C54 TiSi2 [Fddd], Li dopant on a Ti site, Li doping level: 25% by r2SCAN+D3(BJ)-ATM -> average DOS within approximately ±0.4 eV of the Fermi level 0.352 states/eV per atom
Ba2Zn2SiSn [P-6m2] by HISS -> average DOS within approximately ±0.4 eV of the Fermi level 0.231 states/eV per atom
Ag2Al [P-62m], neutral Al self-interstitial, 27-atom supercell by PBEsol -> average DOS within approximately ±0.4 eV of the Fermi level 0.251 states/eV per atom
Y2RuNi [P4/mmm], Hf dopant on an Y site, substituted fraction x = 1/16 by AM05 -> average DOS within approximately ±0.4 eV of the Fermi level 0.508 states/eV per atom
Y4C5 [Pbam] by HSE06 -> average DOS within approximately ±0.4 eV of the Fermi level 0.275 states/eV per atom
Pt6NiZn2 [Fmmm] by HSE06 -> average DOS within approximately ±0.4 eV of the Fermi level 0.512 states/eV per atom
CaAg2In2 [Fmmm] by LDA -> average DOS within approximately ±0.4 eV of the Fermi level 0.443 states/eV per atom
CuNi3O4 [Fmmm] by r2SCAN -> average DOS within approximately ±0.4 eV of the Fermi level 0.427 states/eV per atom, mixing energy relative to CuO and NiO in the P42/mmc structure -0.202 meV atom⁻¹
TiV3 [Fm-3m], neutral V vacancy (next to 4 Ti and 4 V), 32-atom cell by HSE03 -> average DOS within approximately ±0.4 eV of the Fermi level 1.219 states/eV per atom
Cu2O3 [Cmmm], neutral vacancy on the Cu sublattice (site 1 of 3), 30-atom supercell by r2SCAN -> average DOS within approximately ±0.4 eV of the Fermi level 0.426 states/eV per atom, electron spin polarization in an energy window around E_F -23.82 %, M_tot per cell 10.77 μ_B, highest spin moment of any atom 0.792 μ_B
ZrTa2NbN4 [P4mm] by rev-vdW-DF2 -> average DOS within approximately ±0.4 eV of the Fermi level 0.393 states/eV per atom
Zr2NbPd [P4/mmm] by PBEsol -> average DOS within approximately ±0.4 eV of the Fermi level 0.903 states/eV per atom
La2Ir3Ga [R-3m], Pt dopant on an Ir site, substituted fraction x = 1/12 by optB88-vdW -> average DOS within approximately ±0.4 eV of the Fermi level 0.544 states/eV per atom
Ba2AuIn4Ge3 [C222] by r2SCAN+SOC -> average DOS within approximately ±0.4 eV of the Fermi level 0.361 states/eV per atom
Re6Fe6AlGa3 [Fmm2] by r2SCAN -> average DOS within approximately ±0.4 eV of the Fermi level 0.662 states/eV per atom, electron spin polarization in an energy window around E_F -8.53 %, highest spin moment of any atom 2.868 μ_B
Ga3Al2P3Sb2 [R3m] by rVV10 -> average DOS within approximately ±0.4 eV of the Fermi level 0.050 states/eV per atom
rocksalt TiN, Lu dopant on a Ti site, substituted fraction x = 1/16 by HSE06 -> average DOS within approximately ±0.4 eV of the Fermi level 0.272 states/eV per atom
HfTi4C5 [R-3m], Zr substituting for Hf, 1 in 4 by HISS -> average DOS within approximately ±0.4 eV of the Fermi level 0.086 states/eV per atom
WSn3S4Se4 [R3m] by r2SCAN -> average DOS within approximately ±0.4 eV of the Fermi level 0.400 states/eV per atom
CoAg3Ti2Al2 [C222] by r2SCAN -> average DOS within approximately ±0.4 eV of the Fermi level 0.616 states/eV per atom
orthorhombic WP2, Zr dopant on a W site, substituted fraction x = 1/12 by HSE06 -> average DOS within approximately ±0.4 eV of the Fermi level 0.130 states/eV per atom
NbWMo6 [P4/mmm], Mn substituting for W, 1 in 4 by r2SCAN -> average DOS within approximately ±0.4 eV of the Fermi level 0.522 states/eV per atom, electron spin polarization in an energy window around E_F 10.60 %, highest spin moment of any atom 3.063 μ_B
SrZn3Ga [I4mm], neutral Zn self-interstitial, 25-atom supercell by PBEsol -> average DOS within approximately ±0.4 eV of the Fermi level 0.388 states/eV per atom
Pd4NiAlP [P4/mmm] by HSE06 -> average DOS within approximately ±0.4 eV of the Fermi level 0.137 states/eV per atom
Hf2Cr3Si [P6_3/mmc] by optB88-vdW -> average DOS within approximately ±0.4 eV of the Fermi level 0.908 states/eV per atom
Ta3Mo5 [Im-3m] by HSE12 -> average DOS within approximately ±0.4 eV of the Fermi level 0.460 states/eV per atom
Nb5GaSb2 [C2/c], neutral Nb on the Sb site, 32-atom supercell by r2SCAN -> average DOS within approximately ±0.4 eV of the Fermi level 0.602 states/eV per atom
B11 TiAg [P4/nmm] by OFR2 -> average DOS within approximately ±0.4 eV of the Fermi level 0.557 states/eV per atom
PuCo2 [Fd-3m] by N12 (remark: doubtful) -> average DOS within approximately ±0.4 eV of the Fermi level 2.370 states/eV per atom, electron spin polarization in an energy window around E_F 72.38 %, highest spin moment of any atom 4.957 μ_B
Sc4Ru2GaSn [R-3m], Pb dopant on a Sn site, substituted fraction x = 1/4 by HSE06 -> average DOS within approximately ±0.4 eV of the Fermi level 0.400 states/eV per atom
Mg2BiO4 [I4_1/amd] by HSE06 -> average DOS within approximately ±0.4 eV of the Fermi level 0.256 states/eV per atom
TiV2Ru [F-43m] by MGGAC -> average DOS within approximately ±0.4 eV of the Fermi level 1.166 states/eV per atom